DFT results

Compound & Case & Method & Remark & Result \\
\hline
isolated neutral Be–N diatomic system & vs. E$_{cm}$, classical scattering on the repulsive part of V(r), lowest state found & scalar-relativistic PBE0 & not checked against measurements & momentum-transfer cross section (at 100 eV) 0.987 Å²; momentum-transfer cross section (at 300 eV) 0.417 Å²; momentum-transfer cross section (at 1000 eV) 0.145 Å²; momentum-transfer cross section (at 3000 eV) 0.0431 Å² \\
hydroxylated monoclinic ZrO2(-111), with 4.5 bridging OH per nm² & reaction RuCp2 → Ru(C5H5)* + C5H5* (RuCp2 = bis(cyclopentadienyl)ruthenium), 1.33 nm² cell & rev-vdW-DF2//r2SCAN+rVV10 & not checked against measurements & reaction energy (from the separated reactants to the adsorbed products, with the surface annealed) 0.73 eV \\
elementary step CH$_3$CH(CH$_3$)CH$_3$* + * → CH$_3$C(CH$_3$)CH$_3$* + H* on Ru(10$\bar{1}$1) & - & rev-vdW-DF2 & - & C-H distance in the transition state (breaking bond) 1.53 Å; magnitude of the transition state's imaginary frequency (rigid slab) 857 cm-1; net Bader charge on the adsorbate in the transition state -0.11 e; zero-point correction to the forward barrier -0.13 eV \\
the gas-phase oxidative addition Ir(acac)(CO) + H2 → IrH2(acac)(CO) & acac: acetylacetonate & CCSD(T)//ωB97X-D3(BJ) & the same calculation in ωB97M-V missed its lab check on transition metals' reaction enthalpies & reaction enthalpy at 298 K -203.8 kJ/mol \\
atomic K incorporated interstitially in silicon-rich a-SiN:H ([H] = 13 at.%) & q = +1, average of the lowest-energy sites of the cells & r²SCAN & the glass is a bond-switching model & net spin moment 0 μB \\
amorphous InGaZnO_x (In/Ga/Zn molar ratio 2/3/1) & Zn atom (bonded to 4 O at 1.97 to 2.05 Å), quenched structure 2, no defects & HSE06 on r2SCAN geometries & such values missed their lab check; a learned potential made the glass & quadrupole coupling C_Q of ⁶⁷Zn -8.7 MHz \\
amorphous In-Ga-O with In:Ga = 1:5 & O atom (neighbours Ga at 1.87 Å (which has 4 O), Ga at 1.89 Å (4 O), In at 2.11 Å (5 O); 2.23 Å from the defect) at an O vacancy (charge 0; the missing O was bonded to 3 Ga; nearest metals Ga at 1.5 Å, Ga at 1.6 Å, Ga at 2.3 Å, In at 3.1 Å and Ga at 3.4 Å) & LAK on r2SCAN geometries & such values missed their lab check; a learned potential made the glass & quadrupole coupling C_Q of ¹⁷O 5.30 MHz; field-gradient asymmetry η 0.73 \\
reaction SiN(CH3)2* → N(CH3)2* + Si* on Si-terminated C49-TiSi2(021) (axes a < c < b) & - & optB88-vdW//rev-vdW-DF2 & the same calculation in rev-vdW-DF2 missed its lab check & activation barrier from the adsorbed reactant 0.60 eV \\
Mo(NMe2)4 adsorbed on Si(100)-(2×1), with one OH and one H on each dimer, and every OH on the same side of the row & adsorbed as the whole molecule, 0.85 per square nanometre & r2SCAN+rVV10 & the gap nearly closes, so it's sensitive to the cell and method & deformation energy of the surface 0.20 eV; deformation energy of the adsorbate 0.12 eV; interaction energy of the deformed adsorbate and surface -1.16 eV; nonlocal dispersion term of the adsorption energy -0.54 eV \\
CH$_2$F$_2$ on Rh(111) & - & rev-vdW-DF2 & this method missed its lab check & adsorption energy (negative if bound) -0.22 eV; formation energy (against HF(g), CH4(g) and H2(g)) 1.48 eV \\
hydroxylated α-Al2O3(0001), with 15.3 bridging OH per nm² & O atom (in C5HF6O2, which has no bond to the surface; bonded to C; accepting an H bond from O; one of 2 alike) of reacted hexafluoroacetylacetone (enol) (split into C5HF6O2 (with no bond to the surface) and H (on O)), coverage 0.73 per nm² & HSE06 ΔSCF on r2SCAN+rVV10 geometries & not checked against measurements; other products may be lower & core-level O 1s binding-energy shift (relative to O bonded to C in gaseous Hhfac) -3.17 eV \\
a free-standing (101) film of 16 cation layers cut from polar orthorhombic (Pca21) HfO2 & polar axis c, bare, faces named by its polarization as cut & r2SCAN+rVV10 & not checked against measurements; the film left that phase as it relaxed, and what it became depends on the search; the phase may yet survive in DFT; a lower form may have been missed & spacing between cation layers 1 and 2 (counted from the polarization's positive face) 1.718 Å; spacing between cation layers 2 and 3 (counted from the polarization's positive face) 1.916 Å; spacing between cation layers 3 and 4 (counted from the polarization's positive face) 1.947 Å; spacing between cation layers 4 and 5 (counted from the polarization's positive face) 1.869 Å; spacing between cation layers 5 and 6 (counted from the polarization's positive face) 1.821 Å; spacing between cation layers 6 and 7 (counted from the polarization's positive face) 1.961 Å \\
wurtzite CoO(0001) with 5.7 bridging OH per nm² (a model of cobalt's native oxide) & tricarbonyl(trimethylenemethane)ruthenium adsorbed on a full inhibitor layer of acetic acid (bound by AcOH + OH* → C2H3O2* + H2O; 5.7 per nm²), less one molecule per cell,, 1.40 nm² cell & HSE06-D3(BJ)//r2SCAN+rVV10 & not checked against measurements & molecular adsorption energy (negative if bound) -0.68 eV \\
atomic N adsorbed on amorphous SiO2 with 4.1 Si-CH3 per nm² & adsorbate surface density 0.69 × 10¹⁸ m⁻² & r2SCAN+rVV10 & not checked against measurements; one small patch, and a learned potential made the glass; at best metastable, as a reacted form is lower in r2SCAN+rVV10; a bond of the surface opens & adsorption energy (negative if bound) -0.88 eV; adsorption energy (against half a free N2 molecule) 3.91 eV \\
AlN (aluminum nitride) & aluminum antisite on the nitrogen site (Al$_\text{N}$), charge +1, spin 3/2, about C3v symmetry, nucleus: Al with 4 N at 1.87 to 1.90 Å, 4.91 Å from the atom with the most spin, mean of 6 alike & r2SCAN on HSE06 geometries & - & net spin on the atom (in its Voronoi cell) 0.007 electrons \\
RuO$_3$ adsorbed on the (100) facet of RuAl with Al as the terminating layer & - & rev-vdW-DF2 & - & shortest bond from adsorbate Ru to surface Al 2.44 Å; shortest bond from adsorbate Ru to surface Ru 2.87 Å; shortest bond from adsorbate O to surface Al 1.81 Å; longest Ru-O bond length within the adsorbate 2.06 Å \\